According to RPBE on rescaled r2SCAN geometries, a freestanding 0.68 nm thick membrane with (112) surface orientation, made of NbAs (I4_1md, tetragonal) (6 atomic layers, unlike faces with the top one Nb-terminated, with 3.2 O atoms/nm² adsorbed in an ordered layer on the top face, in a competing spin state with moments of up to 0.6 μB that sum to 1.28 μB) (remark: functionals differ widely on its moments) has an E − E_ref per 13-atom cell (ref. = spin state with local moments up to 0.17 μB and a summed moment of 0.34 μB) of 0.00 eV.